Compound & Space group & System & Functional & Remark & Result \\
\hline
Mg$_2$Li & C2/c & - & DFT-HSE06 & - & E$_{form}$ -0.04 eV/atom \\
W$_2$Re$_2$S$_7$Se & P3m1 & - & HSE06+D3(BJ) & - & average volume per atom 16.7 Å^3/atom \\
W$_2$RhAl & I4/mmm & fixed W$_2$RhCo cell & DFT-r2SCAN & - & resistivity–mean free path product in the basal plane 7.325 10⁻¹⁶ Ω m²; ρ × λ parallel to the c axis 16.59 10⁻¹⁶ Ω m² \\
ZrTaW$_2$Ge$_2$ & P4mm & fixed ZrTaV$_2$Ge$_2$ cell & DFT-r2SCAN & - & DOS within ~0.2 eV of E$_F$ 0.479 states/eV per atom \\
Ti$_2$Ru & Cmcm & - & DFT-PBEsol & - & room-temperature resistivity 22.3 μΩ·cm \\
SnSiGe$_2$ & Pmm2 & -2.4% strain applied along the [100] axis & PET-OMat-S (machine-learned potential) & - & average volume per atom 25.5 Å^3/atom \\
VTa$_2$N$_3$ & R32 & - & LAK & - & average volume per atom 10.4 Å^3/atom \\
AsP & P$\bar{3}$m1 & under 4 GPa pressure & HSE06+D3(BJ) & doubtful: the k-mesh, or the interpolation on it, may be too coarse & DOS within ~0.2 eV of E$_F$ 0.129 states/eV per atom \\
TiVCo$_2$Bi$_2$ & P$\bar{4}$m2 & - & DFT-r2SCAN & doubtful & magnetic moment 0.17 μB/atom \\
LiCd2InS4 & I-42m & - & DFT-PBEsol & without LO-TO splitting & highest optical phonon frequency at Γ 360 cm⁻¹ \\
ZnCdSn$_2$P$_3$As & P1 & - & MACE-MPA-0 (machine-learned potential) & without LO-TO splitting & highest optical phonon frequency at Γ 315 cm⁻¹ \\
In$_5$Al$_2$Sb$_7$ & I$\bar{4}$m2 & - & DFT-PBEsol & - & E$_{form}$ -0.08 eV/atom \\
HfNb$_3$Se$_6$ & R$\bar{3}$ & - & DFT-PBEsol & - & calculated direct band gap 0.409 eV \\
CdSc$_2$Ag & P4/mmm & - & PET-OMat-S (machine-learned potential) & - & average volume per atom 21.3 Å^3/atom \\
BaCa$_3$CdTe$_5$ & Cm & - & AM05 & - & electron band mass 0.67 m_0 \\
InAl$_4$Sb$_3$As$_2$ & I$\bar{4}$m2 & - & DFT-HSE06 & - & calculated band gap E$_g$ 1.61 eV \\